Calculated properties

With DFT (PBEsol), we obtain for hexagonal Al3CoSc3Ge2 (P-62m) an Allen–Dynes logarithmic average frequency of 25.2 meV and a λ × mean-squared phonon energy of 163 meV².
Calculations on NaInPb6 (Fm-3m) with DFT (PBEsol) yield an Allen–Dynes logarithmic average frequency of 5.7 meV, a London magnetic penetration depth of the defect-free crystal of 46 nm, a superconducting coherence length in the clean limit of 222 nm, a relative width of the superconducting gap distribution on the Fermi surface of 33 % and a λ × mean-squared phonon energy of 38 meV².
Calculations on LaIn2 (Imma) with DFT (PBEsol) yield an Allen–Dynes logarithmic average frequency of 9.7 meV, a London magnetic penetration depth of the defect-free crystal of 88 nm, a superconducting coherence length in the clean limit of 1015 nm and a λ × mean-squared phonon energy of 53 meV².
Calculations on tetragonal Al2ZnTi (P4/mmm) with DFT (r2SCAN) yield an Allen–Dynes logarithmic average frequency of 29.2 meV and a λ_ep⟨(ħω)²⟩ with the r²SCAN functional of 156 meV².
Calculations on tetragonal SrRaSb (I4/mmm) with DFT (PBEsol) yield an Allen–Dynes logarithmic average frequency of 6.2 meV and a λ × mean-squared phonon energy of 15 meV².
Calculations on tetragonal germanium phosphide with DFT (PBEsol) yield an Allen–Dynes logarithmic average frequency of 21.3 meV and a λ × mean-squared phonon energy of 218 meV².
Calculations on cubic cadmium polonide (Fm-3m) with DFT (PBEsol) yield an Allen–Dynes logarithmic average frequency of 4.6 meV, a London magnetic penetration depth of the defect-free crystal of 58 nm, a superconducting coherence length in the clean limit of 97 nm, a relative width of the superconducting gap distribution on the Fermi surface of 69 % and a λ × mean-squared phonon energy of 40 meV².
With DFT (PBEsol), we obtain for cubic In2IrLi (Fm-3m) an Allen–Dynes logarithmic average frequency of 10.1 meV, a London magnetic penetration depth of the defect-free crystal of 33 nm, a superconducting coherence length in the clean limit of 6926 nm and a λ × mean-squared phonon energy of 89 meV².
With DFT (PBEsol), we obtain for trigonal Th3C2N (P-3m1) an Allen–Dynes logarithmic average frequency of 27.4 meV, a London magnetic penetration depth of the defect-free crystal of 62 nm, a superconducting coherence length in the clean limit of 39 nm, a relative width of the superconducting gap distribution on the Fermi surface of 14 % and a λ × mean-squared phonon energy of 778 meV².
With DFT (PBEsol), we obtain for tetragonal MgBa2 (I4/mmm) an Allen–Dynes logarithmic average frequency of 8.0 meV, a London magnetic penetration depth of the defect-free crystal of 76 nm, a superconducting coherence length in the clean limit of 1555 nm and a λ × mean-squared phonon energy of 48 meV².
Calculations on cubic CdNb2Ti (F-43m) with DFT (PBEsol) yield an Allen–Dynes logarithmic average frequency of 14.3 meV, a London magnetic penetration depth of the defect-free crystal of 66 nm, a superconducting coherence length in the clean limit of 44 nm, a relative width of the superconducting gap distribution on the Fermi surface of 28 %, a λ × mean-squared phonon energy of 235 meV² and a J_d (clean limit) of 53 MA/cm².
With DFT (PBEsol), we obtain for orthorhombic CuCaH (Cmcm) an Allen–Dynes logarithmic average frequency of 12.9 meV, a London magnetic penetration depth of the defect-free crystal of 61 nm, a superconducting coherence length in the clean limit of 4093 nm and a λ × mean-squared phonon energy of 628 meV².
With DFT (PBEsol), we obtain for rhombohedral SbS2 (R-3m) an Allen–Dynes logarithmic average frequency of 12.6 meV, a London magnetic penetration depth of the defect-free crystal of 74 nm, a superconducting coherence length in the clean limit of 21 nm, a relative width of the superconducting gap distribution on the Fermi surface of 62 % and a λ × mean-squared phonon energy of 298 meV².
Calculations on tetragonal IrSrGe3 (I4mm) with DFT (PBEsol) yield an Allen–Dynes logarithmic average frequency of 13.7 meV, a London magnetic penetration depth of the defect-free crystal of 57 nm, a superconducting coherence length in the clean limit of 3965 nm and a λ × mean-squared phonon energy of 102 meV².
Calculations on cubic TcZrCaH6 (F-43m) with DFT (PBEsol) yield an Allen–Dynes logarithmic average frequency of 21.0 meV, a London magnetic penetration depth of the defect-free crystal of 101 nm, a superconducting coherence length in the clean limit of 12 nm, a relative width of the superconducting gap distribution on the Fermi surface of 35 % and a λ × mean-squared phonon energy of 2313 meV².
With DFT (PBEsol), we obtain for tetragonal Ir2BaP2 (I4/mmm) an Allen–Dynes logarithmic average frequency of 15.1 meV, a London magnetic penetration depth of the defect-free crystal of 57 nm, a superconducting coherence length in the clean limit of 248 nm, a relative width of the superconducting gap distribution on the Fermi surface of 46 % and a λ × mean-squared phonon energy of 287 meV².